First-principles data

α-cristobalite SiO2(101) with 4.9 single silanols per nm², adsorbed product of the step O-Hf(C5H5)(NMe2)(OH)* + H2O → O-Hf(C5H5)(OH)2* + HNMe2 (earlier: HfCp(NMe2)3 binds at O-H and loses NMe2 as HNMe2, then H2O replaces the grafted group's NMe2 with OH, releasing HNMe2), coverage 0.61 per nm² / r2SCAN on r2SCAN+rVV10 geometries (remark: the product may have lower forms) / adsorbate-induced vacuum level shift relative to the adsorbate-free surface: -0.44 eV